Simulation summary

At the r²SCAN, harmonic level, MgHfAgB3 (P-3m1) (element: Ag) shows an RMS displacement of Ag along one axis at 298 K (r2SCAN) of 0.123 Å. At the HSE06+D3 level, orthorhombic BHS (Pnnm) shows a computed minimum vertical gap between the valence and conduction bands of 4.73 eV and a crystal density of 2.15 g/cm3. At the DD-RSH-CAM with spin-orbit coupling level, monoclinic Ag₂In₄Se₇ (C2) shows a computed band gap of 1.52 eV. At the GGA-PBEsol level, cubic ScTiOs₂ (Fm3̄m) shows a total magnetic moment per atom of 0.00 μ_B/atom. At the HSE level, monoclinic Li₂Tl₁₂TiNb₆O₂₄ (C2/m) shows an atomic volume of 21.0 Å³ per atom. At the HSEsol level, tetragonal Mg₂ZnN₂ (I4/mmm) shows a ΔH_f of -0.60 eV/atom. According to Boltzmann equation in r²SCAN+rVV10, tetragonal AgAuInGaTe₄ (I4̄) (temperature: 300) has a mean relative spectral width of the phonon modes at 300 K from Boltzmann transport theory at the r²SCAN level of 8.58 %. At the r²SCAN level, Sc4Nb5C4N5 (I4mm) shows a total magnetic moment per atom of 0.00 μ_B/atom. According to r²SCAN+rVV10, from the Fermi surface, orthorhombic LaTe₂S (Cmcm) has a ⟨ħω_p⟩ of 6.48 eV. According to r²SCAN+rVV10, triclinic V₂SiTe₄ (P1̄) has an elastic shear modulus of 25 GPa and an E of 60 GPa. According to r²SCAN, tetragonal Sr₃LaO₄ (I4/mmm) has a plasma energy (minimum over polarisation directions) of 3.30 eV, a ratio of the second-largest to the largest principal plasma energy of 1, a solar absorption efficiency of a flat surface of 52 %, a daylight transmittance at a film thickness of 200 nm of 19 %, a plasmonic quality factor −ε_1/ε_2 at 555 nm of 0.00 and a reflectance R at λ = 555 nm of 5 %. At the r²SCAN level, monoclinic KAsP₂O₇ (P2₁/c) shows a crystal density of 2.67 g/cm3, a formation energy with respect to competing phases of 23 meV/atom and an energy of cohesion of 4.87 eV/atom. According to strained cells' levels (r²SCAN, without spin-orbit coupling), tetragonal CuAu₃Ga₃AlTe₈ (P4̄) (temperature: 600, bands: hse06, carriers: holes, doping: 19) has a deformation potential E_def of the valence band of 2.2 eV. According to G₀W₀@r²SCAN, RbTeO3 (I4mm) (gap: G0W0) has a computed smallest direct gap from G₀W₀, neglecting the electron–hole interaction of 3.00 eV. According to linear response in PBEsol, hexagonal Ca₄ZnSi₇ (P6̄m2) has an electron-phonon mass enhancement parameter λ of 0.79. At the r²SCAN with the coupling to phonons level, rhombohedral Nb₄C₃O₂ (R3̄m) shows a γ (r2SCAN) of 22.87 mJ/(mol K²).